## Sc-Ag-Ga compound ScAgGa [Cmcm]
r2SCAN results
volume per atom: 18.4 Å3/atom

## Ag₂Sc₂Ba₂Te₅Se [Amm2]
r2SCAN results
volume per atom: 30.0 Å3/atom

## Al₅P₃Sb₂ [R3m]
r2SCAN results
volume per atom: 23.9 Å3/atom

## CdHgZn2Se4 [Cm]
r2SCAN results
volume per atom: 25.8 Å3/atom

## MgZnSi [F-43m]
HSE06 results
volume per atom: 18.9 Å3/atom

## Y-Rh-In compound YRhIn₂ [Cmcm]
r2SCAN+SOC results
volume per atom: 21.6 Å3/atom

## MnIr2Al3 [P4/mmm]
HSE06 results
remark: doubtful: it relaxed to a cell whose proportions differ from the given one's by over 8%
volume per atom: 13.9 Å3/atom

## CoAuBi3 [P21/m], +2% biaxial strain in the (001) plane
PBEsol results
volume per atom: 24.3 Å3/atom